formula & symmetry & case & method & remark & result \\
\hline
missing O atom with 2 F atoms added, near the boundary of monoclinic HfO2(001) on amorphous SiO2 & - & located in the monoclinic-phase HfO2, 0.7 Å off interface #1 & r²SCAN & one site in one model; not checked against measurements & E_b relative to 2 free F atoms (positive if bound), at fixed charge q = +1 9.31 eV; E_b relative to 2 free F atoms (positive if bound), at fixed charge q = 0 12.59 eV; binding energy (positive if bound) relative to 2 free F atoms (Fermi level at mid-gap of monoclinic HfO2) 10.24 eV; binding energy (positive if bound) relative to 2 free F atoms (Fermi level at the CBM of monoclinic HfO2) 12.59 eV \\
gaseous Mn(CO)2(NH3) & - & name: amminedicarbonylmanganese & ωB97M-V//ωB97X-D3(BJ) & not checked against measurements; spin-contaminated & adiabatic ionisation energy 5.30 eV \\
rutile TiO2 with 2 In_Ti and 1 V_O per 16-f.u. cell & - & lowest-energy arrangement identified, zero stress, space group P1, ideal rutile cell setting with a ≤ b & LDA & not checked against measurements; the rutile cell can't hold a distortion that may lower it & cell length a 4.583 Å; b 4.599 Å; cell length c 2.980 Å; V_f.u. 31.38 Å3; maximum deviation of the cell angles from 90° 1.6 degrees \\
α-SnO & P4/nmm & Y on Sn's site next to Y on Sn's site, charge +2, atom: O with 2 Y at 2.12 to 2.19 Å, 1 Sn at 2.20 Å and 1 O at 2.70 Å, part of the defect & r²SCAN ΔSCF & such values missed their lab check & O 1s core-level binding energy shift from the defect-free crystal -0.13 eV; O 1s initial-state CLS vs. defect-free bulk -0.45 eV; core-hole screening component of the oxygen 1s XPS chemical shift vs. the defect-free crystal 0.32 eV \\
Ta2N & P-3m1 & free-standing 1.24 nm thick (10-10) film, [1-210] transport at 300 K, 14-atomic-layer slab with two Ta-terminated surfaces, each cleaved 0.89 Å above the underlying Ta layer & r²SCAN & not checked against measurements; magnetic here, unlike the bulk, perhaps spuriously; functionals differ widely on its moments & width-normalised ballistic conductance for a chemical potential shift of -0.2 eV 7.77 G₀/nm; width-normalised ballistic conductance for a chemical potential shift of -0.1 eV 7.95 G₀/nm; width-normalised ballistic conductance for a chemical potential shift of +0.1 eV 9.24 G₀/nm; width-normalised ballistic conductance for a chemical potential shift of +0.2 eV 9.75 G₀/nm \\
C on Si's site with added H near the SiO2/4H-SiC(11-20) interface & - & distance 0.9 Å from interface 1 into 4H-SiC & HSE & one site in one model & spin-only total magnetic moment of the supercell, charge state +1 0.00 μ_B \\
baddeleyite (ZrO2) & - & Cl substitutional on O adjacent to a Ta substitutional on Zr, charge -2, on the O site with 3 Zr at 2.05 to 2.16 Å, atom: O with 3 Zr at 2.04 to 2.34 Å and 1 Ta at 2.18 Å, 2.2 Å from the defect & r²SCAN ΔSCF & such values missed their lab check & O 1s XPS chemical shift vs. the equivalent site in the defect-free crystal -0.70 eV; O 1s XPS chemical shift vs. the mean of all oxygen sites in the defect-free crystal -0.48 eV; O 1s BE shift due to initial-state effects, relative to the same lattice site in the pristine bulk -0.46 eV; final-state relaxation contribution to the O 1s BE shift from the perfect-lattice value at the same site -0.24 eV \\
initially bare rutile GeO2(110), after replacing 8.4 O per nm² by S & - & 1.07 nm^2 surface supercell & r²SCAN+rVV10 & a rebuilt layer, which a real surface needn't reach; from a provisional projection; sensitive to the slab's thickness & ICOHP(S-Ge), mean for added S bonded to 2 Ge -6.04 eV; ICOBI_avg (S–Ge) for added S with 2 S–Ge bonds 0.85 \\